{"compound": "F⁻ attack on Si(OH)3-H in water with cleavage of the Si–H bond", "system": "with 3 extra explicit water molecules and 1 M etchant, via an associative route", "method": "ωB97M-V/C-PCM//B3LYP-D4", "remark": "this method missed its lab check; the change with temperature is unreliable", "log10 of the pseudo-first-order Eyring rate constant per bond in s⁻¹ at 80 °C and 1 mol/L etchant": 1.2}
{"compound": "the aqueous cleavage of the Si-Ge bond of Si(OH)3-GeH3 (a cluster model of SiGe) by OH⁻", "system": "3 further explicit waters, etchant at 1 mol/L, associative path", "method": "PBE0-D3(BJ)/SMD//B3LYP-D4", "remark": "this method missed its lab check; the change with temperature is unreliable; ωB97M-V's barriers for Ge and SiGe are far above those from measured etch rates", "log10 of the pseudo-first-order Eyring rate constant per bond in s⁻¹ at 80 °C and 1 mol/L etchant": 3.8}
{"compound": "aqueous-phase hydrolysis of the Ti-O linkage by H3O⁺ in the Ti(OH)2F-OTi(OH)3 cluster representing TiO2", "system": "hydrolysis in 1 M etchant with 3 extra explicit solvent waters", "method": "ωB97M-V/C-PCM//B3LYP-D4", "remark": "this method missed its lab check; the change with temperature is unreliable; the metal has fewer neighbors than in many solids, so may react far more easily than its film; the metal may hold too few waters; ωB97M-V's barriers on metals are below measured ones; forms with a further bridge, which can be much lower, were left out", "log10 of the pseudo-first-order Eyring rate constant per bond in s⁻¹ at 80 °C and 1 mol/L etchant": 6.4, "log10 of the pseudo-first-order Eyring rate constant per bond in s⁻¹ at 160 °C and 1 mol/L etchant": 5.5}
{"compound": "the aqueous cleavage of the Si-N bond of SiF-NH at a corner of the cage Si4(NH)6, whose other corners bear H (a cluster model of silicon nitride) by HF2⁻", "system": "3 further explicit waters, etchant at 1 mol/L, associative path", "method": "r2SCAN-D4/SMD//B3LYP-D4", "remark": "this method missed its lab check; the change with temperature is unreliable; ωB97M-V's Si-N barriers are far below those from measured etch rates", "log10 of the pseudo-first-order Eyring rate constant per bond in s⁻¹ at 80 °C and 1 mol/L etchant": 6.9}
{"compound": "cleavage of the Si–N bond by aqueous F⁻ in the Si(CH3)(NH2)2-NHSiH3 cluster model of SiCN", "system": "with 3 extra explicit water molecules and 1 M etchant, via an associative route", "method": "PBE0-D3(BJ)/SMD//B3LYP-D4", "remark": "this method missed its lab check; the change with temperature is unreliable; ωB97M-V's Si-N barriers are far below those from measured etch rates", "log10 of the pseudo-first-order Eyring rate constant per bond in s⁻¹ at 80 °C and 1 mol/L etchant": -1.5}
{"compound": "aqueous hydrolysis of the Si-N bond of Si(OH)3-NH2 (Si3N4 cluster model) assisted by ethylenediamine (EDA)", "system": "with 3 extra explicit water molecules and 1 M etchant, via an associative route", "method": "LC-ωPBE-D3(BJ)/SMD//B3LYP-D4", "remark": "this method missed its lab check; the change with temperature is unreliable; ωB97M-V's Si-N barriers are far below those from measured etch rates", "log10 of the pseudo-first-order Eyring rate constant per bond in s⁻¹ at 80 °C and 1 mol/L etchant": 5.2}
{"compound": "the aqueous cleavage of the Sn-O bond of Sn(CH3)(OH)2-OSn(OH)2CH3 (a cluster model of a tin-oxo resist) by two HF", "system": "3 further explicit waters, etchant at 1 mol/L, its parts already together, a path on which the metal first binds the new group", "method": "r2SCAN-D4/SMD//B3LYP-D4", "remark": "this method missed its lab check; the change with temperature is unreliable; the metal has fewer neighbors than in many solids, so may react far more easily than its film; the metal may hold too few waters; ωB97M-V's barriers on metals are below measured ones; forms with a further bridge, which can be much lower, were left out", "decadic logarithm of the Eyring–Polanyi rate per bond in s⁻¹ at 80 °C with the pre-formed etchant complex at 1 mol dm⁻³": 7.2}
{"compound": "silicon nitride wet-etch step in which aqueous HF with H3PO4 breaks the Si-N bond of the model cluster Si(NHSiH3)2(OH)-NHSiH3", "system": "3 extra explicit H2O, [preassociated etchant] = 1 M, associative mechanism", "method": "r2SCAN-D4/SMD//B3LYP-D4", "remark": "this method missed its lab check; the change with temperature is unreliable; another path, with a much lower barrier, may be taken instead; ωB97M-V's Si-N barriers are far below those from measured etch rates", "decadic logarithm of the Eyring–Polanyi rate per bond in s⁻¹ at 80 °C with the pre-formed etchant complex at 1 mol dm⁻³": 0.6, "decadic logarithm of the Eyring–Polanyi rate per bond in s⁻¹ at 160 °C with the pre-formed etchant complex at 1 mol dm⁻³": 3.1}
{"compound": "aqueous cleavage of the Si-O bond of Si(OH)2-O in the ring Si(OH)2O(SiH2O) (a cluster model of strained SiO2) by water", "system": "associative route in pure H₂O, 3 explicit waters in addition to the reactants", "method": "r2SCAN-D4/SMD//B3LYP-D4", "remark": "this method missed its lab check; the change with temperature is unreliable", "common logarithm of the transition-state theory (TST) rate per bond per second in pure water at 80 °C": 8.6, "common logarithm of the transition-state theory (TST) rate per bond per second in pure water at 160 °C": 7.6}
{"compound": "the aqueous cleavage of the Si-Ge bond of SiH2F-GeH3 (a cluster model of SiGe) by OH⁻", "system": "3 further explicit waters, etchant at 1 mol/L, associative path", "method": "PBE0-D3(BJ)/SMD//B3LYP-D4", "remark": "this method missed its lab check; the change with temperature is unreliable; rough, as its top isn't a saddle; ωB97M-V's barriers for Ge and SiGe are far above those from measured etch rates", "log10 of the pseudo-first-order Eyring rate constant per bond in s⁻¹ at 80 °C and 1 mol/L etchant": 6.5}
{"compound": "Si–O bond-breaking reaction of the HF2⁻ anion with the hafnium silicate cluster Si(OH)3-OHf(OH)3 in water", "system": "with 3 extra explicit water molecules and 1 M etchant, via an associative route", "method": "r2SCAN-D4/SMD//B3LYP-D4", "remark": "this method missed its lab check; the change with temperature is unreliable; the metal has fewer neighbors than in many solids, so may react far more easily than its film; the metal may hold too few waters; forms with a further bridge, which can be much lower, were left out", "log10 of the pseudo-first-order Eyring rate constant per bond in s⁻¹ at 80 °C and 1 mol/L etchant": 4.1}
{"compound": "aqueous-phase scission of the germanium–silicon bond in Ge(SiH3)2(OH)-SiH3 (a molecular model for SiGe) by the HF2⁻ ion", "system": "1 M etchant, +3 explicit H2O, direct reaction, no adduct formed", "method": "PBE0-D3(BJ)/SMD//B3LYP-D4", "remark": "this method missed its lab check; the change with temperature is unreliable; a structure keeps a stray imaginary mode; ωB97M-V's barriers for Ge and SiGe are far above those from measured etch rates", "log10 of the pseudo-first-order Eyring rate constant per bond in s⁻¹ at 80 °C and 1 mol/L etchant": -11.3}
{"compound": "aqueous InCl2(H2O)-SbH2 + HF reaction (In–Sb cleavage, InSb cluster model)", "system": "1 M etchant, 3 more waters treated explicitly, bond from the metal to the incoming group forms first", "method": "ωB97M-V/C-PCM//B3LYP-D4", "remark": "this method missed its lab check; the change with temperature is unreliable; the metal has fewer neighbors than in many solids, so may react far more easily than its film; the metal may hold too few waters; ωB97M-V's barriers on metals are below measured ones", "log10 of the pseudo-first-order Eyring rate constant per bond in s⁻¹ at 80 °C and 1 mol/L etchant": -6.7}
{"compound": "aqueous cleavage of the Si-B bond of SiH2(OH)-BH3⁻ (a cluster model of boron-doped silicon) by F⁻", "system": "1 M etchant, +3 explicit H2O, direct reaction, no adduct formed", "method": "PBE0-D3(BJ)/SMD//B3LYP-D4", "remark": "this method missed its lab check; the change with temperature is unreliable; continuum solvation is poor at so high a charge", "log10 of the pseudo-first-order Eyring rate constant per bond in s⁻¹ at 80 °C and 1 mol/L etchant": -10.6}
{"compound": "Si–Ge bond oxidation by peracetic acid in water (SiH2(OH)–Ge(GeH3)3 cluster model of SiGe)", "system": "3 additional explicit water molecules, 1 M etchant, stepwise oxidation", "method": "PBE0-D3(BJ)/SMD//B3LYP-D4", "remark": "this method missed its lab check; the change with temperature is unreliable; ωB97M-V's barriers for Ge and SiGe are far above those from measured etch rates", "log10 of the pseudo-first-order Eyring rate constant per bond in s⁻¹ at 80 °C and 1 mol/L etchant": 1.7}
{"compound": "reaction of the SiO2 model cluster Si(OSiH3)2(OH)-OSiH3 with two molecules of HF in water that breaks the Si–O bond", "system": "3 extra explicit H2O, [preassociated etchant] = 1 M, associative mechanism", "method": "ωB97M-V/C-PCM//B3LYP-D4", "remark": "this method missed its lab check; the change with temperature is unreliable", "decadic logarithm of the Eyring–Polanyi rate per bond in s⁻¹ at 80 °C with the pre-formed etchant complex at 1 mol dm⁻³": 0.4}
{"compound": "aqueous cleavage of the Si-P bond of SiH2(OH)-PH2 (a cluster model of phosphorus-doped silicon) by OH⁻", "system": "with 3 extra explicit water molecules and 1 M etchant, via an associative route", "method": "ωB97M-V/C-PCM//B3LYP-D4", "remark": "this method missed its lab check; the change with temperature is unreliable", "log10 of the pseudo-first-order Eyring rate constant per bond in s⁻¹ at 80 °C and 1 mol/L etchant": 4.6}
{"compound": "reaction SiF3-SiH3 + HF2⁻ (Si-Si cleavage, aqueous, Si cluster model)", "system": "with 3 extra explicit water molecules and 1 M etchant, via an associative route", "method": "r2SCAN-D4/SMD//B3LYP-D4", "remark": "this method missed its lab check; the change with temperature is unreliable", "log10 of the pseudo-first-order Eyring rate constant per bond in s⁻¹ at 80 °C and 1 mol/L etchant": 5.0}
{"compound": "aqueous-phase hydrolysis of the Ge-Te linkage by H3O⁺ in the GeH2(OH)-TeGeH3 cluster representing GeTe", "system": "1 M etchant, +3 explicit H2O, direct reaction, no adduct formed", "method": "LC-ωPBE-D3(BJ)/SMD//B3LYP-D4", "remark": "this method missed its lab check; the change with temperature is unreliable; probably too high, as the hydronium must stay beside the bond", "log10 of the pseudo-first-order Eyring rate constant per bond in s⁻¹ at 80 °C and 1 mol/L etchant": -4.1, "log10 of the pseudo-first-order Eyring rate constant per bond in s⁻¹ at 160 °C and 1 mol/L etchant": -2.9}
{"compound": "cleavage of the Ge-H bond in GeH(GeH3)(OH)-H (Ge cluster model) by aqueous OH⁻", "system": "with 3 extra explicit water molecules and 1 M etchant, via an associative route", "method": "r2SCAN-D4/SMD//B3LYP-D4", "remark": "this method missed its lab check; the change with temperature is unreliable; ωB97M-V's barriers for Ge and SiGe are far above those from measured etch rates", "log10 of the pseudo-first-order Eyring rate constant per bond in s⁻¹ at 80 °C and 1 mol/L etchant": -4.2}
{"compound": "aqueous-phase silicon–nitrogen bond hydrolysis assisted by H3PO4 in silicon nitride modeled as the Si(NH2)(OH)2-NH2 cluster", "system": "with 3 extra explicit water molecules and 1 M etchant, via an associative route", "method": "r2SCAN-D4/SMD//B3LYP-D4", "remark": "this method missed its lab check; the change with temperature is unreliable; ωB97M-V's Si-N barriers are far below those from measured etch rates", "log10 of the pseudo-first-order Eyring rate constant per bond in s⁻¹ at 80 °C and 1 mol/L etchant": 8.5, "log10 of the pseudo-first-order Eyring rate constant per bond in s⁻¹ at 160 °C and 1 mol/L etchant": 9.4}
{"compound": "NH3-aided B-O hydrolysis step in the aqueous etching of borosilicate glass (cluster model B(OH)2-OSi(OH)3)", "system": "with 3 extra explicit water molecules and 1 M etchant, via an associative route", "method": "r2SCAN-D4/SMD//B3LYP-D4", "remark": "this method missed its lab check; the change with temperature is unreliable", "log10 of the pseudo-first-order Eyring rate constant per bond in s⁻¹ at 80 °C and 1 mol/L etchant": 6.4}
{"compound": "aqueous cleavage of the Sn-O bond of Sn(OH)3-OIn(OH)2(H2O) (a cluster model of an oxide of In, Ga, Zn or Sn, such as IGZO or ITO) by HF2⁻", "system": "1 M etchant, 3 more waters treated explicitly, bond from the metal to the incoming group forms first", "method": "ωB97M-V/C-PCM//B3LYP-D4", "remark": "this method missed its lab check; the change with temperature is unreliable; the metal has fewer neighbors than in many solids, so may react far more easily than its film; the metal may hold too few waters; ωB97M-V's barriers on metals are below measured ones; forms with a further bridge, which can be much lower, were left out", "log10 of the pseudo-first-order Eyring rate constant per bond in s⁻¹ at 80 °C and 1 mol/L etchant": 5.3}
{"compound": "Sn–O bond cleavage in Sn(CH3)(OH)2-OSn(OH)2CH3 (tin-oxo photoresist cluster model) by H3PO4 in aqueous solution", "system": "1 M etchant, 3 more waters treated explicitly, bond from the metal to the incoming group forms first", "method": "ωB97M-V/C-PCM//B3LYP-D4", "remark": "this method missed its lab check; the change with temperature is unreliable; the metal has fewer neighbors than in many solids, so may react far more easily than its film; the metal may hold too few waters; ωB97M-V's barriers on metals are below measured ones; forms with a further bridge, which can be much lower, were left out", "log10 of the pseudo-first-order Eyring rate constant per bond in s⁻¹ at 80 °C and 1 mol/L etchant": 9.3, "log10 of the pseudo-first-order Eyring rate constant per bond in s⁻¹ at 160 °C and 1 mol/L etchant": 9.7}
{"compound": "the aqueous cleavage of the Si-O bond of Si(OH)-O at a corner of the cube Si8O12, whose other corners bear H (a cluster model of SiO2) by HF2⁻", "system": "3 further explicit waters, etchant at 1 mol/L, associative path", "method": "ωB97M-V/C-PCM//B3LYP-D4", "remark": "this method missed its lab check; the change with temperature is unreliable", "log10 of the pseudo-first-order Eyring rate constant per bond in s⁻¹ at 80 °C and 1 mol/L etchant": 3.1}
{"compound": "Si(SiH3)3-Cl + HF2⁻ (Si-Cl cleavage in water, cluster model of halogen-etched Si)", "system": "1 M etchant, +3 explicit H2O, direct reaction, no adduct formed", "method": "ωB97M-V/C-PCM//B3LYP-D4", "remark": "this method missed its lab check; the change with temperature is unreliable; rough, as its top isn't a saddle", "log10 of the pseudo-first-order Eyring rate constant per bond in s⁻¹ at 80 °C and 1 mol/L etchant": 1.5}
{"compound": "aqueous reaction of water with the ScN model cluster Sc(OH)2(H2O)-NHSc(OH)2(H2O) that breaks the Sc–N bond", "system": "microsolvated by 3 additional waters, hydrolysis in pure water", "method": "ωB97M-V/C-PCM//B3LYP-D4", "remark": "this method missed its lab check; the change with temperature is unreliable; the metal has fewer neighbors than in many solids, so may react far more easily than its film; the metal may hold too few waters; ωB97M-V's barriers on metals are below measured ones; forms with a further bridge, which can be much lower, were left out", "common logarithm of the transition-state theory (TST) rate per bond per second in pure water at 80 °C": 3.8, "common logarithm of the transition-state theory (TST) rate per bond per second in pure water at 160 °C": 5.1}
{"compound": "aqueous cleavage of the B-N bond of B(NH2)(OH)-NHB(NH2)2 (a cluster model of boron nitride) by F⁻", "system": "with 3 extra explicit water molecules and 1 M etchant, via an associative route", "method": "ωB97M-V/C-PCM//B3LYP-D4", "remark": "this method missed its lab check; the change with temperature is unreliable", "log10 of the pseudo-first-order Eyring rate constant per bond in s⁻¹ at 80 °C and 1 mol/L etchant": -2.3}
{"compound": "H2O2-mediated Ge–O bond scission in the GeO2 model cluster Ge(OH)3-OGe(OH)3 in water without cleavage of the etchant's O–O bond", "system": "with 3 extra explicit water molecules and 1 M etchant, via an associative route", "method": "ωB97M-V/C-PCM//B3LYP-D4", "remark": "this method missed its lab check; the change with temperature is unreliable", "log10 of the pseudo-first-order Eyring rate constant per bond in s⁻¹ at 80 °C and 1 mol/L etchant": 3.8}
{"compound": "the aqueous cleavage of the Si-Ge bond of Si(GeH3)(OH)2-GeH3 (a cluster model of SiGe) by H3PO4", "system": "3 further explicit waters, etchant at 1 mol/L, associative path", "method": "r2SCAN-D4/SMD//B3LYP-D4", "remark": "this method missed its lab check; the change with temperature is unreliable; ωB97M-V's barriers for Ge and SiGe are far above those from measured etch rates", "log10 of the pseudo-first-order Eyring rate constant per bond in s⁻¹ at 80 °C and 1 mol/L etchant": 0.4, "log10 of the pseudo-first-order Eyring rate constant per bond in s⁻¹ at 160 °C and 1 mol/L etchant": 0.6}
{"compound": "the aqueous cleavage of the Si-N bond of Si(CH3)(NH2)2-NHSiH3 (a cluster model of SiCN) by HF2⁻", "system": "3 further explicit waters, etchant at 1 mol/L, associative path", "method": "ωB97M-V/C-PCM//B3LYP-D4", "remark": "this method missed its lab check; the change with temperature is unreliable; probably overstates the barrier, as another protonated group would leave first; ωB97M-V's Si-N barriers are far below those from measured etch rates", "log10 of the pseudo-first-order Eyring rate constant per bond in s⁻¹ at 80 °C and 1 mol/L etchant": 1.8}
{"compound": "the aqueous cleavage of the Si-Si bond of Si(OH)3-SiH3 (a cluster model of silicon) by two HF", "system": "3 further explicit waters, etchant at 1 mol/L, its parts already together, associative path", "method": "ωB97M-V/C-PCM//B3LYP-D4", "remark": "this method missed its lab check; the change with temperature is unreliable", "decadic logarithm of the Eyring–Polanyi rate per bond in s⁻¹ at 80 °C with the pre-formed etchant complex at 1 mol dm⁻³": -1.9}